| Compound | Symmetry | Theory | Remark | Result |
|---|---|---|---|---|
| Ca4Bi2O | Pnma | r2SCAN meta-GGA | - | crystal density 5.32 g/cm³; cohesive energy (E_coh) 3.98 eV per atom |
| MoGeSi | P4/nmm | r2SCAN meta-GGA | - | enthalpy of formation -0.27 eV per atom |
| Mn2FeCr5N8 | P4/mmm | r2SCAN meta-GGA | - | enthalpy of formation -0.66 eV per atom |
| Dy4O5S | P-3m1 | an optimally tuned hybrid | 4f levels left out | calculated Eg 5.10 eV |